Relaxed structures from a DFT study of these cases:
- Si on Ga's site with added H near the interface of Si3N4 on the polar faces of GaN
- Si on Ga's site near the interface of Si3N4 on the polar faces of GaN

They can include metastable forms and reference structures, such as a clean host or a free molecule. Learned potentials proposed many of the starting structures, and made any amorphous part.

A periodic cell (Ga74H22N146Si51, charge +2), relaxed in r2SCAN:
293
Lattice="11.4786 0 0 -0.4415 11.4701 0 -0.2932 -0.2245 23.9293" pbc="T T T"
H 7.258 10.294 0.035
N 10.159 1.236 0.45
N 0.033 6.631 0.545
N 9.185 4.41 0.695
N 6.991 1.973 0.807
N 3.837 2.718 0.841
N 0.76 3.573 0.84
N 6.131 4.988 0.768
N 2.166 8.86 0.84
N 10.54 9.641 0.78
N 4.302 11.094 0.783
N 1.686 0.435 0.863
N 3.053 5.784 0.887
N 8.299 7.358 0.925
N 5.267 8.085 0.901
N 7.421 10.406 1.027
Ga 8.739 2.505 1.229
Ga 0.403 1.689 1.345
Ga 10.132 7.838 1.305
Ga 9.235 10.978 1.304
Ga 6.524 0.278 1.429
Ga 3.378 0.907 1.446
Ga 5.687 3.18 1.396
Ga 10.952 4.883 1.414
Ga 4.754 6.267 1.404
Ga 1.777 7.034 1.361
Ga 0.841 10.184 1.379
Ga 2.581 4.086 1.456
Ga 7.844 5.564 1.455
Ga 3.919 9.344 1.486
Ga 7 8.614 1.56
N 0.36 1.754 3.335
N 8.794 2.512 3.265
N 10.104 7.848 3.284
N 9.227 10.933 3.316
N 6.529 0.202 3.394
N 3.472 0.953 3.407
N 5.653 3.27 3.368
N 2.57 4.008 3.407
N 10.968 4.849 3.353
N 7.879 5.566 3.395
N 4.812 6.323 3.386
N 1.681 7.095 3.37
N 3.913 9.366 3.413
N 0.809 10.123 3.375
N 7.013 8.608 3.48
Ga 7.008 2.003 3.935
Ga 10.532 9.624 3.937
Ga 1.68 0.458 3.967
Ga 10.096 1.254 3.95
Ga 3.9 2.74 4.016
Ga 0.806 3.522 3.984
Ga 9.209 4.27 3.966
Ga 6.099 5.037 4.008
Ga 3.022 5.81 3.965
Ga -0.065 6.621 3.998
Ga 8.372 7.344 3.999
Ga 5.229 8.083 4.047
Ga 2.13 8.867 4.012
Ga 7.443 10.434 3.976
Ga 4.341 11.163 4.043
N 10.107 1.232 5.934
N 7.005 1.994 5.92
N 0.799 3.542 5.95
N 9.213 4.277 5.927
N 2.999 5.821 5.943
N 7.453 10.425 5.945
N 1.667 0.445 5.956
N 3.897 2.751 5.974
N 6.127 5.058 5.957
N -0.175 6.699 6.01
N 8.493 7.397 6.006
N 5.255 8.096 5.99
N 2.14 8.882 5.967
N 10.498 9.504 5.978
N 4.341 11.164 5.993
Ga 9.22 10.937 6.466
Ga 6.549 0.224 6.585
Ga 3.442 0.969 6.61
Ga 0.389 1.749 6.605
Ga 8.753 2.492 6.563
Ga 5.672 3.256 6.581
Ga 2.576 4.033 6.594
Ga 10.96 4.798 6.588
Ga 7.896 5.553 6.559
Ga 4.776 6.305 6.593
Ga 1.713 7.109 6.595
Si 10.107 7.876 6.59
Ga 7.013 8.645 6.572
Ga 3.912 9.377 6.606
Ga 0.825 10.139 6.619
H 8.982 9.798 8.216
N 10.111 7.912 8.386
N 8.754 2.468 8.52
N 5.665 3.242 8.531
N 10.986 4.783 8.53
N 7.88 5.561 8.489
N 4.783 6.286 8.537
N 1.715 7.088 8.527
N 7.006 8.639 8.517
N 3.905 9.356 8.543
N 9.184 10.762 8.521
N 6.52 0.212 8.551
N 3.436 0.973 8.566
N 0.375 1.706 8.58
N 2.57 4.013 8.551
N 0.847 10.144 8.585
Ga 9.2 4.295 9.126
Ga -0.045 6.582 9.116
Ga 8.326 7.339 9.109
Ga 5.227 8.069 9.142
Ga 10.1 1.294 9.213
Ga 6.973 1.988 9.196
Ga 3.897 2.753 9.219
Ga 0.837 3.512 9.245
Ga 6.119 5.016 9.159
Ga 3.012 5.791 9.202
Ga 2.167 8.846 9.232
Ga 4.291 11.147 9.184
Ga 1.718 0.446 9.291
Ga 7.304 10.412 9.267
Ga 10.674 9.646 9.369
N 9.197 4.328 11.037
N -0.07 6.638 11.024
N 8.36 7.376 11.008
N 10.05 1.21 11.112
N 6.141 4.982 11.102
N 2.999 5.796 11.139
N 5.248 8.04 11.069
N 4.271 11.091 11.113
N 6.987 1.959 11.152
N 3.894 2.753 11.167
N 0.821 3.515 11.23
N 2.152 8.827 11.176
N 7.412 10.392 11.183
N 1.708 0.417 11.254
N 10.561 9.725 11.324
Ga 6.454 0.168 11.745
Ga 8.764 2.557 11.7
Ga 10.959 4.863 11.65
Ga 7.871 5.615 11.714
Ga 4.792 6.245 11.712
Ga 6.996 8.566 11.712
Ga 5.661 3.217 11.79
Ga 1.674 7.046 11.816
Ga 10.091 7.876 11.752
Ga 3.939 9.278 11.767
Ga 3.478 0.963 11.876
Ga 0.35 1.698 11.855
Ga 2.604 4.046 11.934
Ga 9.114 10.986 11.904
Ga 0.958 10.099 12.045
H 3.677 1.091 13.442
H 0.173 1.485 13.38
N 8.964 2.939 13.537
N 6.101 0.005 13.565
N 10.803 5.196 13.572
N 8.092 5.767 13.618
N 5.018 6.095 13.598
N 10 7.814 13.631
N 6.989 8.267 13.586
N 1.402 7.123 13.728
N 4.065 8.677 13.738
N 2.956 4.271 13.796
N 9.04 -0.026 13.921
N 5.586 3.125 13.869
H -0.005 4.529 13.996
N 1.57 9.808 13.955
H 6.557 3.385 14.086
Si 9.161 4.565 14.075
H 4.267 9.61 14.134
Si 8.403 7.409 14.158
Si 5.499 7.601 14.201
Si -0.212 6.829 14.273
Si 4.559 4.644 14.364
H 0.459 2.645 14.461
Si 2.389 8.325 14.485
H 9.337 10.954 14.487
Si 5.629 1.334 14.615
Si 6.97 11.162 14.624
Si 8.856 1.71 14.712
N 0.556 3.401 15.141
N 7.285 1.365 15.285
Si 2.18 3.9 15.271
Si 0.899 10.593 15.254
N 1.528 0.8 15.5
N 9.211 4.317 15.738
N 10.673 10.638 15.671
N 3.377 2.733 15.845
N 4.67 0.459 15.91
N 10.113 1.829 15.901
N 5.698 7.642 15.905
N 8.471 7.846 15.856
N 6.597 10.163 15.928
N -0.384 6.779 16.013
N 4.715 4.828 16.089
Si 10.623 3.454 16.174
N 2.809 8.033 16.164
Si -0.093 0.795 16.286
Si 3.026 1.173 16.281
H 9.032 5.097 16.356
N 1.957 5.25 16.394
Si 7.043 8.577 16.451
Si 9.808 7.573 16.903
Si 4.379 7.919 16.904
N 1.29 10.015 16.888
Si 5.279 10.855 16.929
Si 4.544 3.336 16.988
H 6.445 2.07 17.087
Si 3.45 5.388 17.206
Si 0.506 5.743 17.157
Si -0.363 10.185 17.296
N 4.25 9.569 17.526
N 11.079 4.201 17.614
Si 2.513 9.161 17.606
N 5.703 2.359 17.729
H 6.812 6.035 17.843
N 2.595 1.345 17.927
N 10.303 8.905 17.939
N -0.139 0.304 18.002
N 9.4 6.422 18.089
N 4.066 6.692 18.103
N 6.857 0.111 18.177
N 3.498 3.995 18.199
N 7.089 8.758 18.158
H 2.052 0.603 18.341
N 0.608 6.741 18.589
H 8.74 2.131 18.665
Si 7.929 5.98 18.8
Si 2.674 2.723 18.939
Si 7.376 10.352 18.887
N 9.649 2.196 19.117
Si 10.066 3.876 19.056
Si 5.917 1.265 19.16
N 8.36 4.416 19.343
N 2.111 8.845 19.337
Si 10.366 0.675 19.417
Si 10.569 6.503 19.375
N 8.984 10.663 19.505
Si 10.114 9.287 19.646
Si 6.505 8.115 19.725
Si 4.28 6.269 19.83
Si 1.61 7.262 19.942
N 4.982 -0.076 19.959
N 1.302 3.019 19.969
N 3.817 2.292 20.123
N 10.934 4.969 20.08
N 5.432 4.894 20.175
N 2.568 5.852 20.274
N 7.502 6.852 20.254
N 9.902 7.762 20.321
N 4.897 7.915 20.277
N 6.644 9.744 20.324
N 6.405 2.463 20.38
Si 7.119 4.029 20.441
N 2.145 0.313 20.512
Si 1.132 4.647 20.612
N -0.025 9.881 20.602
Si 1.719 10.057 20.586
Si 3.778 0.732 20.798
Si 4.899 3.36 20.76
Si 4.784 9.724 20.809
N 10.99 0.932 21.137
Si 1.132 1.591 21.056
H -0.387 10.693 21.117
Si 8.697 7.367 21.473
H 0.167 8.229 21.521
N 0.709 7.365 21.565
N 3.139 9.868 21.684
Si 7.262 10.085 21.922
N 8.366 0.279 22.151
N 7.365 4.299 22.182
N 0.781 4.826 22.326
N 8.208 8.738 22.336
N 4.517 3.635 22.42
N 9.551 6.024 22.371
N 5.534 10.137 22.416
H 7.557 0.83 22.463
N 4.078 0.935 22.478
Si 9.804 1.257 22.486
N 1.672 2.292 22.546
N 10.119 3.031 22.529
H 5.495 6.127 22.571
Si -0.157 6.234 22.639
Si 8.971 4.397 22.836
Si 5.787 4.726 22.938
Si 3.428 2.403 23.043
Si 0.38 3.35 23.041
Si 4.051 10.821 22.955
H 1.929 8.632 23.746
H 10.18 9.412 23.687
H 7.937 7.293 23.842
H 5.02 7.921 23.81

A periodic cell (Ga74H22N146Si51, charge +2), relaxed in r2SCAN:
293
Lattice="11.4786 0 0 -0.4415 11.4701 0 -0.2932 -0.2245 23.9293" pbc="T T T"
H 7.24 10.283 0.034
N 10.15 1.226 0.45
N 0.023 6.622 0.544
N 9.174 4.398 0.691
N 6.984 1.96 0.809
N 3.832 2.705 0.838
N 0.751 3.56 0.837
N 6.124 4.976 0.765
N 2.154 8.85 0.845
N 10.53 9.634 0.776
N 4.293 11.084 0.784
N 1.674 0.424 0.866
N 3.045 5.772 0.899
N 8.285 7.348 0.922
N 5.258 8.078 0.898
N 7.409 10.395 1.024
Ga 8.732 2.491 1.235
Ga 10.117 7.833 1.298
Ga 9.223 10.968 1.307
Ga 6.516 0.266 1.436
Ga 3.368 0.895 1.446
Ga 0.389 1.676 1.351
Ga 5.681 3.168 1.396
Ga 2.571 4.067 1.448
Ga 10.941 4.868 1.407
Ga 4.751 6.258 1.396
Ga 1.765 7.024 1.358
Ga 0.827 10.175 1.383
Ga 7.836 5.553 1.454
Ga 3.909 9.334 1.486
Ga 6.99 8.607 1.565
N 0.343 1.736 3.341
N 8.788 2.491 3.268
N 10.955 4.829 3.342
N 10.086 7.844 3.276
N 9.215 10.919 3.31
N 6.522 0.185 3.401
N 3.463 0.934 3.408
N 5.645 3.256 3.367
N 2.559 3.979 3.396
N 7.872 5.551 3.393
N 4.813 6.312 3.377
N 1.669 7.078 3.375
N 3.9 9.352 3.416
N 0.794 10.109 3.381
N 6.999 8.598 3.483
Ga 7.002 1.988 3.939
Ga 3.025 5.78 3.928
Ga 1.668 0.446 3.97
Ga 10.082 1.225 3.98
Ga 3.894 2.721 4.013
Ga 0.793 3.503 3.98
Ga 9.199 4.25 3.965
Ga 6.093 5.022 4.006
Ga -0.095 6.604 3.967
Ga 8.357 7.332 3.997
Ga 2.116 8.856 4.005
Ga 10.511 9.619 3.951
Ga 7.443 10.423 3.995
Ga 4.335 11.149 4.046
Ga 5.219 8.071 4.05
N 6.998 1.98 5.92
N 0.787 3.526 5.946
N 9.202 4.258 5.924
N 3.008 5.774 5.902
N 1.657 0.429 5.962
N 10.088 1.186 5.953
N 3.895 2.726 5.97
N 6.119 5.045 5.956
N -0.212 6.673 5.978
N 8.477 7.384 6.001
N 5.234 8.084 5.997
N 2.118 8.843 5.977
N 10.487 9.489 5.984
N 7.446 10.406 5.954
N 4.33 11.142 6.001
Ga 1.669 7.028 6.444
Ga 6.549 0.208 6.584
Ga 3.431 0.95 6.611
Ga 0.362 1.731 6.609
Ga 8.752 2.469 6.574
Ga 5.669 3.239 6.579
Ga 2.57 3.999 6.582
Ga 10.943 4.778 6.584
Ga 7.891 5.539 6.557
Ga 4.768 6.288 6.586
Si 10.087 7.87 6.581
Ga 7.003 8.635 6.579
Ga 3.888 9.36 6.599
Ga 0.805 10.121 6.612
Ga 9.195 10.889 6.612
N 1.731 6.907 8.41
H 2.356 7.713 8.415
N 10.108 7.906 8.371
N 6.555 0.2 8.548
N 8.758 2.502 8.525
N 5.665 3.236 8.531
N 2.576 3.965 8.542
N 10.997 4.817 8.527
N 7.88 5.568 8.485
N 4.777 6.283 8.537
N 6.979 8.628 8.516
N 3.436 0.949 8.571
N 0.36 1.752 8.581
N 3.868 9.356 8.559
N 0.781 10.187 8.59
N 9.204 10.905 8.564
Ga 9.205 4.302 9.123
Ga -0.076 6.619 9.112
Ga 8.316 7.352 9.094
Ga 10.069 1.232 9.198
Ga 6.996 1.99 9.187
Ga 3.908 2.727 9.219
Ga 0.825 3.524 9.242
Ga 6.13 5.011 9.154
Ga 3.058 5.688 9.214
Ga 5.222 8.069 9.162
Ga 7.433 10.399 9.198
Ga 4.353 11.177 9.18
Ga 1.675 0.523 9.288
Ga 10.521 9.7 9.291
Ga 2.183 9.281 9.442
N 9.204 4.351 11.037
N -0.055 6.667 11.012
N 8.364 7.389 10.998
N 10.058 1.246 11.13
N 6.994 1.971 11.147
N 6.143 4.992 11.099
N 3.004 5.804 11.136
N 5.243 8.053 11.084
N 4.276 11.099 11.109
N 3.897 2.758 11.167
N 0.826 3.538 11.229
N 7.423 10.4 11.154
N 1.704 0.431 11.256
N 2.158 8.873 11.253
N 10.549 9.746 11.302
Ga 10.962 4.884 11.644
Ga 6.479 0.174 11.726
Ga 8.774 2.575 11.698
Ga 7.876 5.632 11.707
Ga 4.801 6.252 11.717
Ga 10.092 7.907 11.74
Ga 7.008 8.589 11.701
Ga 5.668 3.222 11.786
Ga 1.678 7.051 11.812
Ga 3.979 9.306 11.827
Ga 3.478 0.971 11.876
Ga 0.339 1.724 11.858
Ga 2.603 4.047 11.94
Ga 9.113 11.013 11.887
Ga 0.902 10.134 12.089
H 3.678 1.091 13.443
H 0.215 1.508 13.389
N 6.104 0.008 13.55
N 8.955 2.955 13.541
N 10.804 5.21 13.566
N 8.093 5.783 13.613
N 5.014 6.103 13.602
N 10.003 7.827 13.623
N 6.989 8.278 13.581
N 1.405 7.134 13.721
N 2.955 4.279 13.797
N 4.068 8.694 13.762
N 9.036 -0.013 13.923
N 5.584 3.132 13.864
H -0.006 4.541 13.99
N 1.557 9.818 13.972
H 6.556 3.386 14.084
Si 9.158 4.578 14.074
Si 8.406 7.424 14.152
Si 5.506 7.606 14.205
H 4.271 9.616 14.182
Si -0.213 6.84 14.268
Si 4.559 4.648 14.365
H 0.452 2.657 14.455
Si 2.382 8.334 14.493
H 9.333 10.964 14.483
Si 5.624 1.335 14.604
Si 6.968 11.168 14.619
Si 8.849 1.718 14.709
N 0.551 3.411 15.137
N 7.276 1.37 15.281
Si 2.176 3.905 15.27
Si 0.89 10.602 15.272
N 1.519 0.808 15.508
N 9.211 4.335 15.736
N 10.666 10.644 15.684
N 3.372 2.737 15.842
N 4.664 0.459 15.902
N 10.105 1.839 15.903
N 5.699 7.644 15.908
N 8.473 7.858 15.852
N 6.591 10.167 15.922
N -0.383 6.789 16.01
N 4.713 4.83 16.09
Si 10.618 3.464 16.171
N 2.804 8.039 16.168
Si -0.104 0.804 16.294
Si 3.023 1.177 16.28
H 9.039 5.115 16.357
N 1.956 5.255 16.393
Si 7.043 8.584 16.449
Si 9.807 7.581 16.901
Si 4.377 7.921 16.905
N 1.286 10.022 16.901
Si 5.276 10.859 16.925
Si 4.541 3.337 16.986
H 6.438 2.068 17.083
Si 3.447 5.388 17.207
Si 0.504 5.748 17.156
Si -0.368 10.193 17.308
N 4.247 9.572 17.526
N 11.076 4.206 17.612
Si 2.51 9.164 17.611
N 5.697 2.357 17.726
H 6.81 6.038 17.837
N 2.598 1.345 17.927
N 10.3 8.909 17.944
N -0.144 0.313 18.009
N 9.398 6.426 18.085
N 4.063 6.693 18.103
N 6.854 0.112 18.175
N 3.494 3.995 18.198
N 7.087 8.761 18.157
H 2.058 0.6 18.342
N 0.605 6.743 18.588
H 8.73 2.135 18.677
Si 7.926 5.983 18.794
Si 2.671 2.722 18.938
Si 7.373 10.353 18.887
N 9.643 2.199 19.122
Si 10.062 3.878 19.054
Si 5.913 1.265 19.158
N 8.356 4.418 19.338
N 2.109 8.843 19.34
Si 10.358 0.677 19.423
Si 10.566 6.504 19.373
N 8.979 10.664 19.508
Si 6.501 8.115 19.723
Si 10.109 9.287 19.651
Si 4.276 6.268 19.83
Si 1.606 7.26 19.944
N 4.978 -0.079 19.957
N 1.298 3.017 19.967
N 3.813 2.29 20.123
N 10.93 4.97 20.078
N 5.427 4.893 20.174
N 7.498 6.851 20.249
N 2.564 5.851 20.274
N 9.898 7.76 20.322
N 4.893 7.914 20.276
N 6.64 9.744 20.323
N 6.401 2.464 20.376
Si 7.114 4.03 20.436
N 2.141 0.309 20.509
Si 1.127 4.644 20.611
N -0.029 9.879 20.604
Si 1.715 10.055 20.588
Si 3.775 0.729 20.796
Si 4.895 3.358 20.758
Si 4.779 9.723 20.808
N 10.986 0.928 21.139
Si 1.128 1.587 21.054
H -0.389 10.691 21.121
Si 8.691 7.363 21.472
H 0.163 8.225 21.526
N 0.704 7.36 21.567
N 3.134 9.864 21.684
Si 7.258 10.082 21.922
N 8.36 0.274 22.15
N 7.359 4.296 22.178
N 0.775 4.819 22.325
N 8.202 8.733 22.334
N 4.512 3.63 22.419
N 9.544 6.018 22.369
N 5.529 10.133 22.415
H 7.553 0.822 22.472
N 4.074 0.928 22.476
Si 9.797 1.251 22.489
N 1.668 2.286 22.544
N 10.113 3.025 22.526
H 5.488 6.12 22.573
Si -0.165 6.227 22.637
Si 8.963 4.389 22.835
Si 5.782 4.719 22.936
Si 3.423 2.395 23.041
Si 0.374 3.342 23.038
Si 4.046 10.815 22.956
H 10.172 9.41 23.683
H 7.918 7.282 23.84
H 5.013 7.92 23.808
H 1.915 8.625 23.75

A periodic cell (Ga74H22N146Si51, charge +1, net moment 1 μB), relaxed in r2SCAN:
293
Lattice="11.4786 0 0 -0.4415 11.4701 0 -0.2932 -0.2245 23.9293" pbc="T T T"
H 7.256 10.303 0.025
N 10.157 1.218 0.449
N 0.029 6.613 0.536
N 9.178 4.388 0.682
N 6.989 1.951 0.802
N 3.833 2.699 0.838
N 0.759 3.551 0.833
N 6.123 4.967 0.761
N 2.159 8.847 0.834
N 10.535 9.626 0.773
N 4.298 11.08 0.783
N 1.68 0.415 0.857
N 3.051 5.762 0.866
N 8.288 7.339 0.914
N 5.254 8.069 0.889
N 7.418 10.395 1.018
Ga 8.736 2.479 1.241
Ga 1.779 7.018 1.348
Ga 10.124 7.824 1.296
Ga 9.232 10.959 1.316
Ga 6.522 0.259 1.443
Ga 0.398 1.667 1.355
Ga 5.684 3.157 1.398
Ga 10.945 4.856 1.401
Ga 7.837 5.54 1.441
Ga 4.747 6.249 1.401
Ga 0.831 10.167 1.39
Ga 3.369 0.888 1.453
Ga 2.578 4.069 1.455
Ga 6.988 8.606 1.543
Ga 3.909 9.329 1.488
N 0.35 1.721 3.339
N 8.796 2.473 3.269
N 10.962 4.808 3.328
N 1.688 7.078 3.346
N 10.096 7.821 3.267
N 9.225 10.904 3.314
N 6.53 0.174 3.402
N 3.464 0.927 3.41
N 5.647 3.239 3.364
N 2.565 3.986 3.401
N 7.867 5.523 3.369
N 4.807 6.303 3.377
N 3.901 9.348 3.413
N 0.794 10.099 3.381
N 6.997 8.595 3.457
Ga -0.059 6.58 3.948
Ga 8.343 7.309 3.948
Ga 1.671 0.43 3.988
Ga 10.092 1.21 3.994
Ga 7.007 1.976 3.95
Ga 3.893 2.716 4.02
Ga 0.801 3.488 3.985
Ga 9.205 4.237 3.961
Ga 6.089 5.009 4.001
Ga 3.018 5.789 3.966
Ga 5.222 8.066 4.046
Ga 2.117 8.849 4.02
Ga 10.517 9.597 3.961
Ga 7.453 10.411 4.003
Ga 4.34 11.142 4.055
N 7.004 1.966 5.925
N 0.801 3.501 5.944
N 9.21 4.239 5.916
N 6.108 5.027 5.944
N 2.993 5.801 5.938
N -0.16 6.625 5.92
N 8.446 7.334 5.913
N 1.66 0.412 5.969
N 10.103 1.163 5.963
N 3.89 2.727 5.972
N 5.245 8.079 5.985
N 2.123 8.866 5.974
N 10.48 9.425 6.002
N 7.467 10.395 5.961
N 4.343 11.142 6
Ga 7.88 5.508 6.544
Si 10.072 7.753 6.451
Ga 6.561 0.192 6.605
Ga 3.438 0.944 6.619
Ga 0.378 1.714 6.634
Ga 8.761 2.45 6.579
Ga 5.668 3.225 6.583
Ga 2.571 4.012 6.597
Ga 10.96 4.753 6.579
Ga 4.771 6.289 6.592
Ga 1.699 7.089 6.582
Ga 7.016 8.619 6.566
Ga 3.899 9.358 6.616
Ga 9.22 10.86 6.65
Ga 0.796 10.111 6.662
N 10.009 7.506 8.182
N 8.748 2.503 8.526
N 5.664 3.225 8.531
N 10.997 4.732 8.521
N 7.838 5.519 8.472
N 4.782 6.292 8.535
N 1.7 7.098 8.518
N 7.013 8.627 8.503
N 6.563 0.179 8.564
N 3.473 0.979 8.57
N 0.401 1.725 8.605
N 2.581 4.025 8.553
N 3.887 9.353 8.553
N 0.841 10.195 8.622
N 9.231 10.954 8.597
H 10.228 8.425 8.657
Ga 9.194 4.293 9.12
Ga -0.029 6.512 9.11
Ga 8.263 7.286 9.091
Ga 5.233 8.086 9.136
Ga 10.082 1.279 9.212
Ga 6.99 1.973 9.19
Ga 3.907 2.761 9.217
Ga 6.102 4.998 9.154
Ga 3.012 5.808 9.195
Ga 2.123 8.872 9.248
Ga 7.474 10.4 9.217
Ga 4.33 11.139 9.181
Ga 1.756 0.486 9.303
Ga 0.849 3.5 9.25
Ga 10.625 9.965 9.572
N 9.201 4.365 11.037
N -0.071 6.674 11.013
N 8.375 7.406 10.989
N 10.066 1.28 11.148
N 6.149 5.007 11.099
N 3.003 5.83 11.136
N 5.261 8.063 11.067
N 4.288 11.109 11.115
N 6.997 1.978 11.153
N 3.908 2.788 11.168
N 0.832 3.557 11.238
N 2.146 8.868 11.198
N 7.457 10.418 11.178
N 1.747 0.47 11.283
N 10.592 9.884 11.543
Ga 10.959 4.899 11.648
Ga 6.485 0.171 11.723
Ga 8.771 2.596 11.703
Ga 7.883 5.65 11.708
Ga 4.801 6.269 11.704
Ga 10.112 7.976 11.71
Ga 7.016 8.606 11.697
Ga 5.679 3.241 11.784
Ga 1.672 7.081 11.809
Ga 3.947 9.296 11.757
Ga 3.518 0.999 11.87
Ga 0.359 1.74 11.867
Ga 2.608 4.078 11.927
Ga 9.11 11.079 11.992
Ga 0.987 10.164 12.113
H 0.213 1.537 13.399
H 3.805 1.152 13.453
N 6.111 0.009 13.551
N 8.942 2.966 13.553
N 10.802 5.213 13.574
N 8.088 5.789 13.619
N 5.017 6.109 13.596
N 10.002 7.822 13.609
N 6.994 8.284 13.578
N 1.403 7.148 13.728
N 4.074 8.686 13.741
N 2.955 4.285 13.797
N 5.585 3.15 13.859
N 9.025 0.019 13.968
H -0.007 4.544 13.992
N 1.614 9.836 13.996
H 6.555 3.396 14.092
Si 9.156 4.588 14.078
Si 8.411 7.431 14.142
H 4.276 9.621 14.129
Si 5.508 7.614 14.191
Si -0.214 6.849 14.26
H 0.448 2.665 14.45
Si 4.562 4.657 14.356
Si 2.402 8.337 14.49
H 9.326 10.991 14.52
Si 5.581 1.338 14.574
Si 6.954 11.195 14.638
Si 8.824 1.743 14.732
N 0.553 3.409 15.145
N 7.243 1.392 15.29
Si 2.178 3.908 15.265
Si 0.904 10.603 15.276
N 1.517 0.812 15.512
N 9.211 4.341 15.743
N 10.674 10.644 15.683
N 3.373 2.737 15.842
N 8.476 7.866 15.848
N 4.652 0.452 15.903
N 10.097 1.846 15.916
N 5.702 7.649 15.901
N 6.59 10.175 15.929
N -0.383 6.793 16.009
N 4.714 4.831 16.086
Si 10.62 3.468 16.172
N 2.812 8.036 16.172
Si -0.106 0.807 16.289
Si 3.021 1.177 16.282
H 9.045 5.122 16.364
N 1.957 5.256 16.395
Si 7.045 8.589 16.442
Si 9.808 7.585 16.896
Si 4.384 7.922 16.903
N 1.291 10.026 16.91
Si 5.268 10.861 16.923
Si 4.542 3.338 16.981
H 6.423 2.055 17.067
Si 3.451 5.39 17.203
Si 0.505 5.753 17.151
Si -0.364 10.196 17.307
N 4.252 9.57 17.534
N 11.078 4.21 17.614
Si 2.515 9.16 17.609
N 5.695 2.353 17.722
H 6.811 6.037 17.833
N 2.595 1.347 17.928
N 10.303 8.911 17.944
N -0.146 0.314 18.008
N 9.398 6.43 18.083
N 4.071 6.691 18.102
N 6.855 0.113 18.175
N 3.497 3.996 18.196
N 7.089 8.76 18.153
H 2.051 0.604 18.34
N 0.606 6.744 18.588
H 8.739 2.134 18.663
Si 7.928 5.983 18.79
Si 2.673 2.724 18.936
Si 7.373 10.352 18.884
N 9.643 2.199 19.126
Si 10.064 3.879 19.052
Si 5.915 1.265 19.153
N 8.356 4.419 19.334
N 2.113 8.839 19.341
Si 10.359 0.677 19.422
Si 10.567 6.504 19.369
N 8.979 10.663 19.508
Si 10.111 9.287 19.649
Si 6.503 8.115 19.718
Si 4.279 6.267 19.826
Si 1.608 7.258 19.942
N 4.979 -0.078 19.955
N 1.297 3.016 19.964
N 3.811 2.29 20.123
N 10.93 4.971 20.076
N 5.428 4.891 20.173
N 7.498 6.849 20.245
N 2.566 5.848 20.271
N 9.899 7.76 20.32
N 4.896 7.913 20.276
N 6.641 9.743 20.32
N 6.401 2.463 20.371
Si 7.114 4.029 20.432
N 2.144 0.306 20.507
Si 1.127 4.642 20.609
N -0.027 9.876 20.604
Si 1.719 10.051 20.587
Si 3.776 0.729 20.795
Si 4.896 3.356 20.756
Si 4.781 9.723 20.806
N 10.989 0.924 21.137
Si 1.131 1.585 21.051
H -0.385 10.692 21.117
Si 8.692 7.359 21.469
H 0.164 8.22 21.525
N 0.706 7.356 21.565
N 3.137 9.861 21.683
Si 7.259 10.079 21.919
N 8.363 0.27 22.15
N 7.361 4.291 22.174
N 0.776 4.814 22.321
N 8.203 8.73 22.329
N 4.513 3.625 22.416
N 9.545 6.012 22.364
N 5.531 10.132 22.412
H 7.559 0.815 22.485
N 4.077 0.925 22.475
Si 9.803 1.244 22.492
N 1.673 2.282 22.539
N 10.118 3.019 22.522
H 5.491 6.113 22.569
Si -0.164 6.221 22.637
Si 8.966 4.382 22.831
Si 5.782 4.712 22.936
Si 3.425 2.391 23.043
Si 0.379 3.336 23.037
Si 4.049 10.813 22.957
H 1.92 8.632 23.741
H 10.179 9.407 23.68
H 7.927 7.269 23.832
H 4.998 7.904 23.798
